1. tetragonal AlZn₂NaTe₄ (I4̄2m), temperature: 900, bands: hse06, doping: 19: Boltzmann transport at a constant relaxation time (r2SCAN's bands fitted to HSE06's, with spin-orbit coupling) Seebeck coefficient at 900 K and an electron concentration of 10¹⁹ cm⁻³ in the constant relaxation time approximation -231 uV/K, m*_cond (10¹⁹ electrons/cm³, 900 K) 0.21 m0, electron Fermi-surface complexity factor (carrier density 10¹⁹ cm⁻³, T = 900 K) 0.9, (S²σ)_max for electron doping (CRTA, τ = 10 fs, T = 900 K) 19.7 μW/(cm K²), (S²σ)_max for electron doping along the highest-PF axis (CRTA, τ = 10 fs, T = 900 K) 26.1 μW/(cm K²), n-type power factor anisotropy at 900 K (best-axis peak over worst-axis value at the same doping) 2.2
2. orthorhombic UBiBaKO₇ (Imma), temperature: 900, bands: hse06, doping: 19: Boltzmann transport at a constant relaxation time (r2SCAN's bands fitted to HSE06's, with spin-orbit coupling) Seebeck coefficient at 900 K and an electron concentration of 10¹⁹ cm⁻³ in the constant relaxation time approximation -572 uV/K, m*_cond (10¹⁹ electrons/cm³, 900 K) 2.02 m0, electron Fermi-surface complexity factor (carrier density 10¹⁹ cm⁻³, T = 900 K) 1.7, (S²σ)_max for electron doping (CRTA, τ = 10 fs, T = 900 K) 42.8 μW/(cm K²), (S²σ)_max for electron doping along the highest-PF axis (CRTA, τ = 10 fs, T = 900 K) 125.9 μW/(cm K²), n-type power factor anisotropy at 900 K (best-axis peak over worst-axis value at the same doping) 115.4